hybrid DFT (HSE06) run on cobalt disilicide (CoSi2) in I4/mcm (remark: doubtful: it includes the strain energy of another functional's geometry) finished: heat of formation = -0.2 eV/atom; vs experiment: CoSi2 (Fm-3m): formation enthalpy = -102.9 kJ/mol, or -0.3555 eV/atom
DFT (PBEsol) run on ordered Ga0.625Al0.375N in Amm2 finished: heat of formation = -0.9 eV/atom
MACE-MPA-0 (machine-learned potential) run on CdCuGe2P3As in P1 finished: heat of formation = -0.1 eV/atom
SevenNet-l3i5 (machine-learned potential) run on LaAuSeSO8 in P3m1 finished: heat of formation = -1.3 eV/atom
rSCAN run on SrMgGa4 in P-6m2 (remark: doubtful: it includes the strain energy of another functional's geometry) finished: heat of formation = -0.4 eV/atom
AM05 run on Zr6PdGa in Pm-3 (remark: doubtful: it includes the strain energy of another functional's geometry) finished: heat of formation = -0.3 eV/atom
RPA@PBEsol run on CoNiCu in P3m1 (remark: doubtful: it includes the strain energy of another functional's geometry) finished: heat of formation = 0.0 eV/atom
DFT (LDA) run on CSi5 in R32 (remark: doubtful: it includes the strain energy of another functional's geometry) finished: heat of formation = 0.2 eV/atom
DFT (LDA) run on HfCoNiSi3 in R3m (remark: doubtful: it includes the strain energy of another functional's geometry) finished: heat of formation = -0.6 eV/atom
DFT (r2SCAN) run on In8Al in I4/mmm finished: heat of formation = 0.1 eV/atom
DFT (r2SCAN) run on ZnPb4S3Se2 in I4/mmm finished: heat of formation = -0.6 eV/atom
DFT (PBEsol) run on LuNiP2 in P4/nmm finished: heat of formation = -1.0 eV/atom
hybrid DFT (HSE06) run on Hf2GaN in P6_3/mmc finished: heat of formation = -1.2 eV/atom
DFT (PBEsol) run on ordered Zr0.75Ti0.25Sb0.5As0.5 in P-3m1, P3m1 ordered phase, 5% dissimilar pairs (remark: doubtful: a label or description may not fit the structure that was computed) finished: heat of formation = -1.0 eV/atom
vdW-DF3-opt1 run on Ba4Pt2AuZn in P-6m2 finished: heat of formation = -0.6 eV/atom
AM05 run on Sc3AlO6 in R3 (remark: doubtful: it includes the strain energy of another functional's geometry) finished: heat of formation = -3.3 eV/atom